Computed values

r2SCAN gives orthorhombic zirconium nickel phosphide Zr3NiP2 (Pnma) a ⟨ε_2^inter⟩ (800–2500 nm) of 30. r2SCAN predicts that orthorhombic intermetallic Sc2Co2In (Cmmm) has a ⟨ε_2^inter⟩ (800–2500 nm) of 27. r2SCAN predicts that trigonal intermetallic ScHfCu2Sn2 (P3m1) has a ⟨ε_2^inter⟩ (800–2500 nm) of 18. r2SCAN gives tetragonal vanadium carbide V4C (I41/amd) a ⟨ε_2^inter⟩ (800–2500 nm) of 46. r2SCAN predicts that tetragonal lanthanum copper silver arsenide La2Cu3AgAs4 (P-4m2) has a ⟨ε_2^inter⟩ (800–2500 nm) of 15. r²SCAN+rVV10 predicts that BaAu2P (I-4m2) has a ⟨ε_2^inter⟩ (800–2500 nm) of 5.5. r2SCAN predicts that orthorhombic intermetallic Mo2IrPd (Pmm2) has a ⟨ε_2^inter⟩ (800–2500 nm) of 50. r2SCAN predicts that LaZn3Al (Cmme) has a ⟨ε_2^inter⟩ (800–2500 nm) of 30. r²SCAN+rVV10 predicts that hexagonal calcium bismuth antimonide Ca3Bi2Sb (P63/mcm) has a ⟨ε_2^inter⟩ (800–2500 nm) of 0.16. r²SCAN+rVV10 predicts that trigonal yttrium nitride Y2N (P-3m1) has a ⟨ε_2^inter⟩ (800–2500 nm) of 16. r2SCAN gives orthorhombic intermetallic SrMgGa3 (Cmcm) a ⟨ε_2^inter⟩ (800–2500 nm) of 20. r2SCAN predicts that orthorhombic barium rhodium arsenide BaRh5As3 (Cmcm) has a ⟨ε_2^inter⟩ (800–2500 nm) of 35. r2SCAN gives monoclinic intermetallic Cu2Ag5 (C2/m) a ⟨ε_2^inter⟩ (800–2500 nm) of 6.4. r2SCAN gives hexagonal intermetallic HfZrAu2Ga2 (P-6m2) a ⟨ε_2^inter⟩ (800–2500 nm) of 18. r2SCAN gives monoclinic zirconium ruthenium germanide Zr2RuGe2 (C2/m) a ⟨ε_2^inter⟩ (800–2500 nm) of 31. r2SCAN gives rhombohedral copper palladium selenide Cu3Pd3Se8 (R-3m) a ⟨ε_2^inter⟩ (800–2500 nm) of 26. r2SCAN predicts that hexagonal europium palladium phosphide EuPdP (P63/mmc) has a ⟨ε_2^inter⟩ (800–2500 nm) of 21. r2SCAN gives orthorhombic terbium tungsten boride Tb3WB7 (Cmcm) a ⟨ε_2^inter⟩ (800–2500 nm) of 25. r2SCAN predicts that tetragonal intermetallic PdPtAuZn (P4mm) has a ⟨ε_2^inter⟩ (800–2500 nm) of 17. r2SCAN gives ZrTi3Ru4 (Pmmm) a ⟨ε_2^inter⟩ (800–2500 nm) of 20. r2SCAN predicts that tetragonal ordered Hf0.2Ti0.8Ir (P4/mmm) has a ⟨ε_2^inter⟩ (800–2500 nm) of 23. r2SCAN gives hexagonal titanium iron antimonide Ti6FeSb2 (P-62m) a ⟨ε_2^inter⟩ (800–2500 nm) of 36. r2SCAN predicts that tetragonal titanium palladium germanide Ti2Pd9Ge (P4/mmm) has a ⟨ε_2^inter⟩ (800–2500 nm) of 46. r2SCAN gives tetragonal intermetallic Pd12PtSn3 (P4/mmm) a ⟨ε_2^inter⟩ (800–2500 nm) of 58.